Calculated properties

Within r2SCAN on r2SCAN+rVV10 geometries, an O atom (in ClH2HfO2; bonded to H and Hf; one of 2 alike) of the adsorbed product of the step O-HfCl2(OH)* + H2O → O-HfCl(OH)2* + HCl (earlier: HfCl4 binds at O-H and loses Cl as HCl, then H2O replaces the grafted group's Cl with OH, releasing HCl) on (101)-oriented α-cristobalite SiO2 with a single-silanol surface concentration of 4.9 × 10¹⁴ cm⁻² (surface concentration Γ = 0.61 nm⁻²) (remark: the product may have lower forms) is found to have a ground-state QTAIM charge of O of -1.27 e, a Bader charge of O with the core hole (hole charge included) of -0.75 e, an extra electrons in the adsorbate's Bader volumes with the core hole relative to the ground state (overestimate of charge transfer) of 0.16 and an initial-state ΔBE(O 1s) range across like atoms (max − min) of 0.15 eV.
A surface O atom (bonded to H and 2 Hf, and to Hf of the adsorbate; donating an H bond to O; 0.9 Å below the adsorbate-free surface's top heavy atom) beside the adsorbed product of the step N-H* + HfCl4 → N-HfCl3* + HCl on aminated monoclinic HfO2(001), with 3.8 bridging NH2 and 3.8 bridging OH per nm² (coverage 0.95 per nm²) was studied in r2SCAN on r2SCAN+rVV10 geometries (remark: the surface is metastable, as it has a lower form; the product may have lower forms), where its ground-state QTAIM charge of O equals -1.33 e and its Bader charge of O with the core hole (hole charge included) equals -0.88 e.